Computed values

[PET-OMat-S (machine-learned potential)] trigonal CaMn2SbBi (P3m1), +0.8% uniaxial strain along [11-20]: volume = 27.4 A^3/atom
[GGA-PBE] β-tungsten monoboride (Cmcm), +1.5% uniaxial strain along [001], other dimensions held: calculated VBM–CBM gap = 0.00 eV; vs lab value: unstrained WB (β, orthorhombic Bf CrB-type, Cmcm): band gap = 0 eV (metallic, no gap)